r2SCAN+rVV10 run on single Pt adatom on 3% biaxially tensile-strained Au(111) finished: energy change on exchange with a surface atom = -0.670 eV